AM05 gives epsilon-tricobalt nitride an electronic DOS in a window of about ±0.2 eV centered on the Fermi energy of 1.222 states/eV per atom, an electron spin polarization in an energy window around EF of -43.50 % and a largest atomic spin magnetic moment of 0.843 Bohr magnetons.
MACE-MPA-0 (machine-learned potential) gives Ta2WSiC4 (P3m1) a V/N of 12.8 A^3/atom.